cubic BAs, vanadium at the B position, lowest formation energy configuration for each q / DD-r2SCAN (remark: not checked against measurements) / relaxation volume (charge 0): 17.9 Å³ / slope of the formation energy with tensile biaxial strain in the (001) plane (charge 0): -250 meV/% / slope of the formation energy with tensile strain under uniaxial stress along [110] (charge 0): -123 meV/%